First-principles data

Crystal; System; Functional; Remark; Result
Al2Me6 adsorbed on α-cristobalite SiO2(101) with 4.9 single silanols per nm²; molecular adsorbate, areal density 0.61 nm⁻²; ωB97M-V//r2SCAN+rVV10; "the same calculation in r2SCAN+rVV10 missed its lab check; partly dissociated, with a bond stretched by over 18%"; energy of adsorption, negative when adsorption is favorable -0.79 eV
amorphous InGaZnO4; "O atom (bonded to 2 Ga and 1 Zn; 2.94 Å from the defect) at interstitial H (charge -1; as a hydroxyl; nearest metals Zn at 2.4 Å, Ga at 2.4 Å, Zn at 2.7 Å, In at 3.1 Å and In at 3.3 Å)"; LAK on r2SCAN geometries; "such values missed their lab check; a learned potential made the glass; metals trap two of the electrons, and in HSE06 such forms are almost never as stable as charge +1; includes a lasting rearrangement of the glass; the sign means little, as η is near 1"; C_Q(¹⁷O) 2.98 MHz
gas-phase dissociation SiMe(NH2)3⁺ → SiMe(NH2)2⁺ + NH2; -; ωB97M-V//ωB97X-D3(BJ); not checked against measurements; 0 K dissociation energy 1.64 eV
isolated neutral F–Mg atom pair; lowest electronic state identified; scalar-relativistic r2SCAN; -; "E(HOMO) at a distance of 0.9 Å -3.75 eV; E(HOMO) at a distance of 1 Å -3.86 eV; E(HOMO) at a distance of 1.1 Å -4.18 eV; E(HOMO) at a distance of 1.2 Å -4.34 eV; E(HOMO) at a distance of 1.3 Å -4.47 eV; E(HOMO) at a distance of 1.4 Å -4.59 eV"
amorphous InGaZnO_x (In/Ga/Zn molar ratio 1/2/1); "Ga atom (neighbours O at 1.87, 1.88, 1.90 and 2.02 Å; nearest metal Zn at 2.83 Å; 1.85 Å from the defect) at an O vacancy holding one H (charge 0; as H on metal; the missing O was bonded to 1 In and 2 Ga; nearest metals In at 1.7 Å, Ga at 1.8 Å, In at 2.7 Å, Ga at 2.8 Å and Ga at 3.3 Å)"; HSE06 on r2SCAN geometries; "not checked against measurements; a learned potential made the glass; it may ionize in a larger cell; this method's Ga and In couplings were 30 to 70% too small in two measured radicals; the isotropic part lacks core polarization; this form is never the stable one in HSE06"; "⁶⁹Ga isotropic HFC constant 885 MHz; smallest-magnitude principal value of the ⁶⁹Ga hyperfine tensor 853 MHz; principal value of A(⁶⁹Ga) with the second-largest magnitude 857 MHz; ⁶⁹Ga hyperfine principal value (largest in magnitude) 944 MHz"
AlHF adsorbed on the Al/Co termination of CoAl(110); -; rev-vdW-DF2; -; "shortest Al–Co bond length between adsorbate and surface 2.30 Å; d_min(Al_ads-Al_surf) 2.78 Å; shortest H–Co bond length between adsorbate and surface 1.53 Å; intra-adsorbate Al–F bond length 1.66 Å; intra-adsorbate Al–H bond length 2.01 Å"
gas-phase reaction Nb((CH3)3CN)(N(CH3)2)3 → Nb(CH3C(CH3)N)(N(CH3)2)3 + CH3; -; r2SCAN+rVV10//PBE0-D3(BJ); not checked against measurements; enthalpy of reaction at 298 K 248.7 kJ mol⁻¹
reaction W((CH3)3CN)(N(CH3)2)2* → W((CH3)3CN)(N(CH3)2)* + N(CH3)2* on W(110); -; harmonic transition-state theory on RPBE//rev-vdW-DF2; -; "log10 of the forward rate constant in s⁻¹ at 200 °C 2.9; log10 of the forward rate constant in s⁻¹ at 300 °C 4.8; log10 of the forward rate constant in s⁻¹ at 400 °C 6.1; lg(k_rev/s⁻¹) at 300 °C, site-normalised, unit coverages -1.5"